At the PET-OMat-S (machine-learned potential) level, Mo6NbTi in P4/mmm, tetragonal (remark: without LO-TO splitting) shows a highest-frequency Γ mode without LO–TO splitting of 284 cm^-1.